Calculated properties

Formula  Space group  Case  Method  Remark  Result
Zn5NbZr4 (110) surface  P4/mmm  9.5 Å thin film  DFT-HSE06  doubtful: it includes the strain energy of another functional's geometry  E_surf 1.76 J/m^2
PtNiSi4  P4/mmm  -  DFT-HSE06  -  density of states N(E) averaged over approximately EF ± 0.4 eV 0.190 states/eV per atom
chalcopyrite ZnSiP2  I-42d  Br substituting for P, 1 in 16  DFT-PBEsol  -  substitutional energy 1.78 eV
Ba3O2  I41md  -  MACE-MPA-0 (machine-learned potential)  -  heat of formation -2.02 eV atom⁻¹
Al8PAs5Sb2  Cm  neutral vacancy on the Al sublattice (site 3 of 8), 32-site supercell, all Δμ = 0 relative to the elemental phases  DFT-HSE06  doubtful: it includes the strain energy of another functional's geometry  ΔEf 4.71 eV
RuTlF6  R-3  Ti substituting for Ru, 1 in 4  DFT-r2SCAN  -  unit-cell edge length a 5.443 angstrom; unit-cell edge length c 15.45 angstrom; doped-site bond distance d_avg, averaged over the 6 nearest neighbours 1.876 angstrom; relative change in mean atomic volume -3.073 %
hafnium nitride (10-10) surface  P63/mmc  8.1 Å thin film  rev-vdW-DF2  doubtful: it includes the strain energy of another functional's geometry  E_surf 2.51 J/m^2
Al3TiHf2 (10-10) surface  P63/mmc  4.6 Å thin film  HLE17  -  electron work function 4.43 eV
In2Cs4S5  P-1  substitutional Tl on the Cs site (4-fold site), 1/16 substitution  DFT-HSE06  -  unit-cell edge length a 8.058 angstrom; length of lattice vector b 9.822 angstrom; unit-cell edge length c 11.17 angstrom; relative change in mean atomic volume -0.174 %
ReSeTe  F-43m  -  DFT-r2SCAN  -  unit-cell edge length a 10.29 angstrom; ρ_calc 9.580 g/cm³; average nearest-neighbour interatomic distance 2.574 angstrom; minimum nearest-neighbour distance 2.445 angstrom
plutonium monobismuthide (110) surface  Fm-3m  13.4 Å thin film  DFT (LDA)  not the ground state  electron work function 3.99 eV
NiAs-type AlP  P63/mmc  -  MGGAC  -  density of states N(E) averaged over approximately EF ± 0.2 eV 0.072 states/eV per atom
AuSrBa2  P4/mmm  substitutional Cs on the Ba site, 1/16 substitution  DFT-HSE06  -  density of states N(E) averaged over approximately EF ± 0.4 eV 0.901 states/eV per atom
CaYRhGa  Amm2  -  DFT-r2SCAN  -  unit-cell edge length a 4.041 angstrom; length of lattice vector b 4.099 angstrom; unit-cell edge length c 11.23 angstrom
Ni2BaSi  P63/mmc  -  DFT-PBEsol  -  lowest zone-center optical phonon frequency (negative if imaginary) 35.88 1/cm
RuCrNbTa (110) surface  P4mm  8.7 Å thin film  DFT-PBEsol  -  electron work function 4.64 eV
Ga2AuMn  Pmma  -  DFT-r2SCAN  -  density of states N(E) averaged over approximately EF ± 0.4 eV 0.404 states/eV per atom; spin polarization around the Fermi energy -15.84 %; maximum local spin moment 3.266 μ_B
Al4ScY3O12  Pm  -  DFT-PBEsol  -  cell volume per atom 9.9 Å3/atom
Al2In3P4As  Imm2  -  r2SCAN+SOC  doubtful: it includes the strain energy of another functional's geometry  heat of formation -0.50 eV atom⁻¹
SiSn  P-3m1  substitutional P on the Si site (next to 4 Sn), doped with 25% phosphorus  rSCAN  -  computed energy gap between occupied and unoccupied states 0.000 eV
1T-titanium diselenide  -  substitutional Co on the Ti site, 1/9 substitution  rVV10  -  substitutional energy 2.92 eV
L12 Co3Ti  -  -  PBEsol+DMFT  -  long-time d-shell moment in the paramagnet (maximum over sites) 0.325 μ_B; max. instantaneous d moment 1.616 μ_B
Zr3InCN  P-3m1  neutral Zr-on-In antisite, 36-atom cell  HSE03  -  density of states N(E) averaged over approximately EF ± 0.4 eV 0.373 states/eV per atom
CaMgGe  P4/nmm  (100) surface, 13.1 Å film  BEEF-vdW  -  EA 3.37 eV
Sn4Au2Ni  C2/m  -  PET-OMat-S (machine-learned potential)  -  bulk modulus 73 GPa
Bi2Te  P-3m1  substitutional Sb on the Bi site (site 2 of 3), 1/24 substitution  SOGGA  -  computed energy gap between occupied and unoccupied states 0.000 eV
NiPd2Te6  C2/m  -  DFT-r2SCAN  -  minimum nearest-neighbour distance 2.555 angstrom
CdMgSSe (110) surface  P4/mmm  10.9 Å thin film  DFT-HSE06  -  E_vac − E_VBM 5.42 eV
Ru3RhPt  P3m1  Ga substituting for Pt (next to 6 Pt, 3 Rh and 3 Ru), 25% Ga  DFT-r2SCAN  -  unit-cell edge length a 2.726 angstrom; unit-cell edge length c 21.52 angstrom; doped-site bond distance d_avg, averaged over the 12 nearest neighbours 2.649 angstrom; relative change in mean atomic volume -0.515 %
Al3InP3As  Pmm2  neutral vacancy on the P sublattice (site 3 of 3), periodic cell with 64 atoms  r2SCAN+D4  -  computed maximum bandgap in the neighbourhood of the Fermi energy 1.145 eV; computed energy gap between occupied and unoccupied states 0.000 eV
TaZrLaN3  P21/m  -  r2SCAN+SOC  -  density of states N(E) averaged over approximately EF ± 0.4 eV 0.303 states/eV per atom
Zn5MgSe4Te2 (10-10) surface  P31m  6.2 Å thin film  HISS  -  computed lowest direct band-gap energy E_dir 3.685 eV